Ni2CuZn8 in C2/m by r²SCAN → permittivity at 633 nm (ε1) -6.9, permittivity at 633 nm (ε2) 22
LaPt4Ga2Al in R-3m by r²SCAN → plasma frequency 4.73 eV, rms Fermi velocity 7.85 ×10⁵ m/s, resistivity times mean free path 18.4 ×10⁻¹⁶ Ω m², lowest plasma frequency 2.80 eV, highest plasma frequency 5.44 eV, resistivity times mean free path along best axis 13.9 ×10⁻¹⁶ Ω m²
AlCl3 in C2/m by r2SCAN + SOC → valence spin splitting 0.00 meV, valence spin splitting coefficient α 0.00 eV Å, conduction spin splitting 0.00 meV, conduction spin splitting coefficient α 0.00 eV Å
Au3Co4O12Y in Im-3 by r2SCAN+U → net magnetic moment 0.00 μB/atom
Cl6CrMnNa in P-31c by r2SCAN+U → mean electron effective mass 17.00 m_e
Rb2HgNbBr6 in R-3m by r2SCAN+rVV10 → calculated band gap 0.23 eV
AgBiSnTe3 in P21/m by r2SCAN+rVV10 → volume 30.8 Å³/atom
IO8PaSc2 in Cmmm by r2SCAN + SOC → valence spin splitting 0.00 meV, valence spin splitting coefficient α 0.00 eV Å, conduction spin splitting 0.00 meV, conduction spin splitting coefficient α 0.00 eV Å